First-principles data

## amorphous ternary oxide containing indium and zinc in a mole ratio of 1 to 3, O atom (bonded to 4 Zn; 3.39 Å from the defect) at an O vacancy (charge +2; the missing O was bonded to 1 In and 3 Zn; nearest metals Zn at 1.9 Å, In at 2.6 Å, Zn at 2.7 Å, Zn at 2.7 Å and Zn at 3.1 Å)
HSE06 on r2SCAN geometries results
remark: such values missed their lab check; a learned potential made the glass
oxygen-17 quadrupolar coupling C_Q: -2.49 MHz

## non-crystalline In–Ga–Zn oxide with [In]:[Ga]:[Zn] = 2:2:1, O atom (bonded to 2 Ga and 2 Zn; 3.25 Å from the defect) at interstitial H (charge +1; as a hydroxyl; nearest metals Ga at 2.4 Å, Zn at 2.6 Å, In at 2.7 Å, Ga at 2.8 Å and In at 2.9 Å)
r2SCAN meta-GGA results
remark: such values missed their lab check; a learned potential made the glass
oxygen-17 quadrupolar coupling C_Q: -2.60 MHz
η (EFG): 0.85

## non-crystalline In–Ga–Zn oxide with [In]:[Ga]:[Zn] = 1:4:1, O atom (bonded to 1 In and 2 Ga; 3.47 Å from the defect) at an O vacancy holding two H (charge +2; as one H on metal and a hydroxyl; the missing O was bonded to 1 In and 2 Ga; nearest metals Ga at 1.6 Å, Ga at 2.0 Å, In at 2.6 Å, Ga at 3.2 Å and Ga at 3.3 Å)
r2SCAN meta-GGA results
remark: such values missed their lab check; a learned potential made the glass
oxygen-17 quadrupolar coupling C_Q: 3.77 MHz
η (EFG): 0.73

## non-crystalline In–Ga–Zn oxide with [In]:[Ga]:[Zn] = 1:2:1, O atom (neighbours Ga at 1.81 Å (which has 4 O), Zn at 1.94 Å (5 O), Zn at 2.10 Å (4 O); 3.42 Å from the defect) at interstitial H (charge -1; as H on metal; nearest metals Zn at 1.8 Å, In at 1.9 Å, Zn at 2.8 Å, Ga at 3.0 Å and Zn at 3.2 Å)
LAK on r2SCAN geometries results
remark: such values missed their lab check; a learned potential made the glass; usually not the lowest form at this charge; includes a lasting rearrangement of the glass; the sign means little, as η is near 1
oxygen-17 quadrupolar coupling C_Q: 3.80 MHz
η (EFG): 0.90

## InGaZnO4 (amorphous, low density, 5.53 g/cm³), O atom (neighbours Ga at 1.87 Å (which has 4 O), Zn at 2.01 Å (4 O), In at 2.20 Å (5 O); 3.89 Å from the defect) at an O vacancy holding one H (charge -1; as H on metal; the missing O was bonded to 3 In and 1 Ga; nearest metals Ga at 2.0 Å, In at 2.2 Å, In at 2.3 Å, In at 2.7 Å and In at 3.0 Å)
LAK on r2SCAN geometries results
remark: such values missed their lab check; a learned potential made the glass; metals trap two of the electrons, and in HSE06 such forms are almost never as stable as charge +1
oxygen-17 quadrupolar coupling C_Q: 3.69 MHz
η (EFG): 0.12

## amorphous Ga-Zn oxide (Ga:Zn = 1:5), O atom (bonded to 4 Zn at 1.96 to 2.04 Å), defect-free, quenched sample 1
r2SCAN meta-GGA results
remark: such values missed their lab check; a learned potential made the glass
oxygen-17 quadrupolar coupling C_Q: 2.09 MHz
η (EFG): 0.77

## non-crystalline In–Ga–Zn oxide with [In]:[Ga]:[Zn] = 2:1:1, O atom (bonded to 3 In; 2.98 Å from the defect) at an O vacancy holding one H (charge +1; as H on metal; the missing O was bonded to 1 In, 1 Ga and 1 Zn; nearest metals Ga at 1.7 Å, Zn at 2.1 Å, In at 2.1 Å, In at 3.6 Å and In at 3.8 Å)
LAK on r2SCAN geometries results
remark: such values missed their lab check; a learned potential made the glass
oxygen-17 quadrupolar coupling C_Q: 4.78 MHz

## non-crystalline In–Ga–Zn oxide with [In]:[Ga]:[Zn] = 3:1:2, O atom (bonded to 1 Ga and 3 Zn; 3.47 Å from the defect) at an O vacancy holding two H (charge 0; as two H on metals; the missing O was bonded to 2 In, 1 Ga and 1 Zn; nearest metals In at 2.1 Å, In at 2.1 Å, Ga at 2.3 Å, Zn at 2.8 Å and Ga at 3.3 Å)
r2SCAN meta-GGA results
remark: such values missed their lab check; a learned potential made the glass; includes a lasting rearrangement of the glass
oxygen-17 quadrupolar coupling C_Q: -2.71 MHz
η (EFG): 0.70